DFT results

Within DFT-r2SCAN, B2 TiRh is found to have a plasma energy ħω_p of 6.16 eV, an RMS Fermi velocity of 3.98 ×10⁵ m/s and a product of electrical resistivity ρ and carrier mean free path λ of 5.45 ×10⁻¹⁶ Ω m². Within DFT-r2SCAN, ZnPtAsO6 (P-31c) is found to have a plasma energy ħω_p of 1.39 eV, an RMS Fermi velocity of 1.52 ×10⁵ m/s, a product of electrical resistivity ρ and carrier mean free path λ of 40.7 ×10⁻¹⁶ Ω m², a ħω_p,min of 1.23 eV, a maximum plasma frequency of 1.66 eV and a resistivity scaling figure of merit ρλ for the best axis of 30.4 ×10⁻¹⁶ Ω m². Within DFT-r2SCAN, PtTe (Cmcm) is found to have a plasma energy ħω_p of 6.28 eV, an RMS Fermi velocity of 9.69 ×10⁵ m/s, a product of electrical resistivity ρ and carrier mean free path λ of 12.5 ×10⁻¹⁶ Ω m², a ħω_p,min of 2.90 eV, a maximum plasma frequency of 8.82 eV and a resistivity scaling figure of merit ρλ for the best axis of 6.70 ×10⁻¹⁶ Ω m². Sc2MnAlC (P4/mmm) was studied in DFT-r2SCAN, where its plasma energy ħω_p equals 2.94 eV, its RMS Fermi velocity equals 4.48 ×10⁵ m/s, its product of electrical resistivity ρ and carrier mean free path λ equals 26.7 ×10⁻¹⁶ Ω m², its ħω_p,min equals 2.42 eV, its maximum plasma frequency equals 3.17 eV and its resistivity scaling figure of merit ρλ for the best axis equals 23.6 ×10⁻¹⁶ Ω m². NbCuIn2 (P4/mmm) was studied in DFT-r2SCAN, where its plasma energy ħω_p equals 4.28 eV, its RMS Fermi velocity equals 7.35 ×10⁵ m/s, its product of electrical resistivity ρ and carrier mean free path λ equals 21.1 ×10⁻¹⁶ Ω m², its ħω_p,min equals 4.23 eV, its maximum plasma frequency equals 4.36 eV and its resistivity scaling figure of merit ρλ for the best axis equals 21.0 ×10⁻¹⁶ Ω m². Within DFT-r2SCAN, LuAl (Pbcm) is found to have a plasma energy ħω_p of 2.55 eV, an RMS Fermi velocity of 2.71 ×10⁵ m/s, a product of electrical resistivity ρ and carrier mean free path λ of 23.2 ×10⁻¹⁶ Ω m², a ħω_p,min of 2.16 eV, a maximum plasma frequency of 3.14 eV and a resistivity scaling figure of merit ρλ for the best axis of 16.2 ×10⁻¹⁶ Ω m². Within DFT-r2SCAN, Ba2AuGa3Sn4 (P-4m2) is found to have a plasma energy ħω_p of 4.52 eV, an RMS Fermi velocity of 8.32 ×10⁵ m/s, a product of electrical resistivity ρ and carrier mean free path λ of 22.7 ×10⁻¹⁶ Ω m², a ħω_p,min of 1.54 eV, a maximum plasma frequency of 5.43 eV and a resistivity scaling figure of merit ρλ for the best axis of 16.3 ×10⁻¹⁶ Ω m². MgRu2Si2 (P4/mbm) was studied in DFT-r2SCAN, where its plasma energy ħω_p equals 4.68 eV, its RMS Fermi velocity equals 5.96 ×10⁵ m/s, its product of electrical resistivity ρ and carrier mean free path λ equals 13.9 ×10⁻¹⁶ Ω m², its ħω_p,min equals 4.56 eV, its maximum plasma frequency equals 4.92 eV and its resistivity scaling figure of merit ρλ for the best axis equals 12.4 ×10⁻¹⁶ Ω m². Within DFT-r2SCAN, LiCu2O3 (Pmmn) is found to have a plasma energy ħω_p of 3.62 eV, an RMS Fermi velocity of 4.11 ×10⁵ m/s, a product of electrical resistivity ρ and carrier mean free path λ of 16.2 ×10⁻¹⁶ Ω m², a ħω_p,min of 1.02 eV, a maximum plasma frequency of 6.05 eV and a resistivity scaling figure of merit ρλ for the best axis of 5.99 ×10⁻¹⁶ Ω m². Within DFT-r2SCAN, PdV3S6 (P-1) is found to have a plasma energy ħω_p of 1.16 eV, an RMS Fermi velocity of 1.70 ×10⁵ m/s, a product of electrical resistivity ρ and carrier mean free path λ of 69.0 ×10⁻¹⁶ Ω m², a ħω_p,min of 0.84 eV, a maximum plasma frequency of 1.38 eV and a resistivity scaling figure of merit ρλ for the best axis of 54.1 ×10⁻¹⁶ Ω m². Within DFT-r2SCAN, BaCa3Zn2 (C2/m) is found to have a plasma energy ħω_p of 2.45 eV, an RMS Fermi velocity of 3.11 ×10⁵ m/s, a product of electrical resistivity ρ and carrier mean free path λ of 28.0 ×10⁻¹⁶ Ω m², a ħω_p,min of 1.80 eV, a maximum plasma frequency of 2.85 eV and a resistivity scaling figure of merit ρλ for the best axis of 22.5 ×10⁻¹⁶ Ω m². Within DFT-r2SCAN, Ta6WRu5 (Immm) is found to have a plasma energy ħω_p of 4.01 eV, an RMS Fermi velocity of 3.43 ×10⁵ m/s, a product of electrical resistivity ρ and carrier mean free path λ of 11.5 ×10⁻¹⁶ Ω m², a ħω_p,min of 3.52 eV, a maximum plasma frequency of 4.51 eV and a resistivity scaling figure of merit ρλ for the best axis of 8.86 ×10⁻¹⁶ Ω m².